Calculations on N segregated at the Σ3 (111)[1-10] symmetric tilt grain boundary in fcc Rh (preferred interstitial site, areal solute density 1/0.75 nm⁻²) with r²SCAN (remark: this method missed its lab check) yield a segregation energy from an interstitial site in bulk Rh (negative if bound) of 0.00 eV.